crystal; space group; case; method; surface energy [J/m2]
Hf4GaP(1 0 1) surface; #124; -; r²SCAN+rVV10; 2.32
Fe5Ni3; Cmmm; (010) surface; r2SCAN meta-GGA; 2.50